Calculated properties

Au₆Ca₂Ge (space group Fm-3m) by DFT (r2SCAN) => Ca 3d partial density of states at the Fermi level per eV per Ca atom 0.28, Au 5d partial density of states at the Fermi level per eV per Au atom 0.077, Ge 4s partial density of states at the Fermi level per eV per Ge atom 0.10, Ge 4p partial density of states at the Fermi level per eV per Ge atom 0.44
Ag₂EuCsTe₄ (space group P4mm) by r2SCAN+rVV10 => Ag 4d partial density of states at the Fermi level per eV per Ag atom 0.033, Eu 5d partial density of states at the Fermi level per eV per Eu atom 0.046, Eu 4f partial density of states at the Fermi level per eV per Eu atom 2.29, Te 5s partial density of states at the Fermi level per eV per Te atom 0.008, Te 5p partial density of states at the Fermi level per eV per Te atom 0.19
MgNiCu (space group Imma) by DFT (r2SCAN) => Ni 3d partial density of states at the Fermi level per eV per Ni atom 0.72, Cu 3d partial density of states at the Fermi level per eV per Cu atom 0.15
GaZnIr₂Sc₄ (space group R-3m) by DFT (r2SCAN) => Sc 3d partial density of states at the Fermi level per eV per Sc atom 0.46, Ir 5d partial density of states at the Fermi level per eV per Ir atom 0.28, Zn 3d partial density of states at the Fermi level per eV per Zn atom 0.012, Ga 4s partial density of states at the Fermi level per eV per Ga atom 0.046, Ga 4p partial density of states at the Fermi level per eV per Ga atom 0.22
SnAs₂Po₄ (space group R-3m) by r2SCAN+rVV10 => As 4s partial density of states at the Fermi level per eV per As atom 0.003, As 4p partial density of states at the Fermi level per eV per As atom 0.045, Sn 5s partial density of states at the Fermi level per eV per Sn atom 0.021, Sn 5p partial density of states at the Fermi level per eV per Sn atom 0.031, Po 6p partial density of states at the Fermi level per eV per Po atom 0.045
Ba2Pd4GaAs3 (space group P-4m2) by DFT (r2SCAN) => Ba 5d partial density of states at the Fermi level per eV per Ba atom 0.52, Pd 4d partial density of states at the Fermi level per eV per Pd atom 0.44, Ga 4s partial density of states at the Fermi level per eV per Ga atom 0.13, Ga 4p partial density of states at the Fermi level per eV per Ga atom 0.72, As 4s partial density of states at the Fermi level per eV per As atom 0.049, As 4p partial density of states at the Fermi level per eV per As atom 0.66
bct Sn (space group I4/mmm) by DFT (r2SCAN) => Sn 5s partial density of states at the Fermi level per eV per Sn atom 0.080, Sn 5p partial density of states at the Fermi level per eV per Sn atom 0.42
rock-salt EuSe by r2SCAN+rVV10 => Eu 5d partial density of states at the Fermi level per eV per Eu atom 0.047, Eu 4f partial density of states at the Fermi level per eV per Eu atom 0.47, Se 4p partial density of states at the Fermi level per eV per Se atom 0.034
RhWV₆ (space group Cmmm) by DFT (r2SCAN) => V 3d partial density of states at the Fermi level per eV per V atom 0.80, W 5d partial density of states at the Fermi level per eV per W atom 0.34, Rh 4d partial density of states at the Fermi level per eV per Rh atom 0.23
Pd₃NiTiZrHfAs₄ (space group Pm) by DFT (r2SCAN) => Hf 5d partial density of states at the Fermi level per eV per Hf atom 0.12, Zr 4d partial density of states at the Fermi level per eV per Zr atom 0.14, Ti 3d partial density of states at the Fermi level per eV per Ti atom 0.24, Ni 3d partial density of states at the Fermi level per eV per Ni atom 0.10, Pd 4d partial density of states at the Fermi level per eV per Pd atom 0.058, As 4s partial density of states at the Fermi level per eV per As atom 0.003
Ni₈Fe₂Ge (space group C2/m) by DFT (r2SCAN) => Fe 3d partial density of states at the Fermi level per eV per Fe atom 0.59, Ni 3d partial density of states at the Fermi level per eV per Ni atom 0.66, Ge 4s partial density of states at the Fermi level per eV per Ge atom 0.067, Ge 4p partial density of states at the Fermi level per eV per Ge atom 0.28
ZrCaAs (space group I4/mmm) by DFT (r2SCAN) => Ca 3d partial density of states at the Fermi level per eV per Ca atom 0.42, Zr 4d partial density of states at the Fermi level per eV per Zr atom 1.21, As 4s partial density of states at the Fermi level per eV per As atom 0.008, As 4p partial density of states at the Fermi level per eV per As atom 0.079
GaNi₂La₂ (space group Cmmm) by DFT (r2SCAN) => La 5d partial density of states at the Fermi level per eV per La atom 0.61, La 4f partial density of states at the Fermi level per eV per La atom 0.085, Ni 3d partial density of states at the Fermi level per eV per Ni atom 0.35, Ga 4s partial density of states at the Fermi level per eV per Ga atom 0.036, Ga 4p partial density of states at the Fermi level per eV per Ga atom 0.52
Au₃Hf (space group Pmmn) by DFT (r2SCAN) => Hf 5d partial density of states at the Fermi level per eV per Hf atom 0.94, Au 5d partial density of states at the Fermi level per eV per Au atom 0.084
AuCa (space group Cmcm) by DFT (r2SCAN) => Ca 3d partial density of states at the Fermi level per eV per Ca atom 0.55, Au 5d partial density of states at the Fermi level per eV per Au atom 0.046
YPd5S (space group P4/mmm) by DFT (r2SCAN) => Y 4d partial density of states at the Fermi level per eV per Y atom 0.37, Pd 4d partial density of states at the Fermi level per eV per Pd atom 0.40, S 3p partial density of states at the Fermi level per eV per S atom 0.75
Cu₅SrGe₂ (space group Immm) by DFT (r2SCAN) => Sr 4d partial density of states at the Fermi level per eV per Sr atom 0.44, Cu 3d partial density of states at the Fermi level per eV per Cu atom 0.12, Ge 4s partial density of states at the Fermi level per eV per Ge atom 0.040, Ge 4p partial density of states at the Fermi level per eV per Ge atom 0.56
CoY₂Si₂ (space group C2/m) by DFT (r2SCAN) => Y 4d partial density of states at the Fermi level per eV per Y atom 0.61, Co 3d partial density of states at the Fermi level per eV per Co atom 0.76, Si 3p partial density of states at the Fermi level per eV per Si atom 0.21
RuY₃Sr (space group Pmma) by DFT (r2SCAN) => Sr 4d partial density of states at the Fermi level per eV per Sr atom 0.78, Y 4d partial density of states at the Fermi level per eV per Y atom 0.75, Ru 4d partial density of states at the Fermi level per eV per Ru atom 0.21
Zr3Ni3Ga8 (space group C2/m) by DFT (r2SCAN) => Zr 4d partial density of states at the Fermi level per eV per Zr atom 1.35, Ni 3d partial density of states at the Fermi level per eV per Ni atom 0.73, Ga 4s partial density of states at the Fermi level per eV per Ga atom 0.039, Ga 4p partial density of states at the Fermi level per eV per Ga atom 0.18
AlCuY₂ (space group P4/mmm) by DFT (r2SCAN) => Y 4d partial density of states at the Fermi level per eV per Y atom 0.91, Cu 3d partial density of states at the Fermi level per eV per Cu atom 0.13, Al 3p partial density of states at the Fermi level per eV per Al atom 0.36
Ag₂PtPd₆ (space group C2/m) by DFT (r2SCAN) => Pd 4d partial density of states at the Fermi level per eV per Pd atom 1.23, Pt 5d partial density of states at the Fermi level per eV per Pt atom 1.64, Ag 4d partial density of states at the Fermi level per eV per Ag atom 0.11
Cu₆Ni₅ (space group C2/m) by DFT (r2SCAN) => Ni 3d partial density of states at the Fermi level per eV per Ni atom 1.35, Cu 3d partial density of states at the Fermi level per eV per Cu atom 0.18
GaMg₃Ca (space group P2₁/m) by DFT (r2SCAN) => Ca 3d partial density of states at the Fermi level per eV per Ca atom 0.56, Ga 4s partial density of states at the Fermi level per eV per Ga atom 0.021, Ga 4p partial density of states at the Fermi level per eV per Ga atom 0.66